Computed values

| Formula | Symmetry | System | Functional | Remark | Result |
|---|---|---|---|---|---|
| cubic rhodium metal | Fm-3m, #225 | isolated [111] nanowire with a diameter of 0.43 nm, made, 7 atoms/cell | PBEsol on rescaled r2SCAN geometries | functionals differ widely on its moments; a lower magnetic state may have been missed | DOS at E_F 1.22 states/(eV atom) |
| tetragonal Ru2Al3 | I4/mmm, #139 | antisite mixing between the sublattices, long-range order parameter S = 0.90, with 1 fully ordered and 0 fully disordered | r2SCAN on PBEsol geometries | run without spin, though such a defect may be magnetic | DOS at E_F 0.35 states/(eV atom); per-atom energy increase over the pristine crystal 0.090 eV per atom |
| Mo80Al20 in the amorphous state | - | quenched from the melt | LDA on PBEsol geometries | one sample is partly crystalline; not fully relaxed; a learned potential made the glass | density of states at the Fermi energy N(E_F) 0.75 states/(eV atom) |
| cubic copper | Fm-3m, #225 | freestanding 4.05 nm (110) film, number of atomic layers N = 32 | DFT (r2SCAN) | - | DOS at E_F 0.279 states/(eV atom) |
| RuAl | Pm-3m | free-standing 0.63 nm thick (110) film, 3 atomic layers | PBEsol on rescaled r2SCAN geometries | - | DOS at E_F 0.953 states/(eV atom) |
| orthorhombic iridium monosilicide | Pnma, #62 | antisite mixing between the sublattices, long-range order parameter S = 0.90, with 1 fully ordered and 0 fully disordered | LDA on PBEsol geometries | a cell changed shape, which a film might not allow | DOS at E_F 0.31 states/(eV atom); per-atom energy increase over the pristine crystal 0.102 eV per atom |
| hexagonal tungsten carbide | P-6m2, #187 | isolated [2-1-10] nanowire with a diameter of 1.09 nm, made, 26-atom W13C13 repeat unit | DFT (r2SCAN) | magnetic here, unlike the bulk, perhaps spuriously; functionals differ widely on its moments; its moments gain little, and may vanish with more k-points; another spin state competes | DOS at E_F 0.377 states/(eV atom) |
| tetragonal molybdenum disilicide | I4/mmm, #139 | isolated [001] nanowire with a diameter of 1.02 nm, made, 48-atom Mo16Si32 repeat unit | PBEsol on rescaled r2SCAN geometries | - | DOS at E_F 0.376 states/(eV atom) |
| MoP | P-6m2 | free-standing 0.8 nm thick (0001) film, 5 atomic layers, both faces P-terminated | DFT (r2SCAN) | - | DOS at E_F 1.06 states/(eV atom) |
| hexagonal ruthenium | P6_3/mmc, #194 | freestanding 0.95 nm (11-20) film, number of atomic layers N = 7 | PBEsol on rescaled r2SCAN geometries | functionals differ widely on its moments | DOS at E_F 1.42 states/(eV atom) |
| cubic iridium | Fm-3m, #225 | freestanding 0.67 nm (111) film, 3 atomic layers thick, top surface covered by an ordered nitrogen overlayer at 7.8 atoms nm⁻² | DFT (r2SCAN) | the adsorbed layer is unstable against desorbing as molecules | DOS(E_F) normalised by the number of atoms in the conductor 0.931 states/(eV atom) |
| TaN | Fm-3m | randomly placed Si atoms on Ta sites, 2.9 per 100 lattice sites, or 6% of the Ta sites | DFT (PBEsol) | the perfect host distorts too | DOS at E_F 0.30 states/(eV atom) |